Calculated properties

clean Ru(0001), surface Ru atom (bonded to 9 Ru, and to F of the adsorbate; level with the adsorbate-free surface's top heavy atom; one of 11 alike) beside the adsorbed product of the step WF4* → WF3* + F* (earlier: WF6 dissociates at its bond to F, then the fragment gives F to the face), adsorbate coverage of 0.99 per nm²
functional: r2SCAN on r2SCAN+rVV10 geometries
remark: the product may have lower forms
net Bader charge of the ruthenium atom in the ground state: 0.16 e
final-state Bader charge of Ru, including the core-hole charge: -0.13 e
difference between the highest and lowest initial-state Ru 3d5/2 shifts of like atoms: 0.15 eV

bare RuAl(110), surface Ru atom (bonded to 6 Al and 4 Ru, and to O and Si of the adsorbate; 0.2 Å above the adsorbate-free surface's top heavy atom) beside reacted Si(OEt)4 (split into C6H15O3Si (on Al and Ru) and C2H5O (on Al and Ru)), coverage 1.00 per nm²
functional: r2SCAN on r2SCAN+rVV10 geometries
remark: other products may be lower
net Bader charge of the ruthenium atom in the ground state: -1.49 e
final-state Bader charge of Ru, including the core-hole charge: -1.41 e

added Ru atom in a-Al<sub>2</sub>SiO<sub>5</sub>, charge state +1, averaged over the lowest-energy site in each cell
functional: r²SCAN
remark: a learned potential made the glass
Ru Bader charge: 0.73 e
N↑ − N↓: 3 μ_B

added Ru atom in a-Ta<sub>2</sub>O<sub>5</sub>, charge state +1, averaged over the lowest-energy site in each cell
functional: r²SCAN
remark: a learned potential made the glass
Ru Bader charge: 0.92 e
N↑ − N↓: 1 μ_B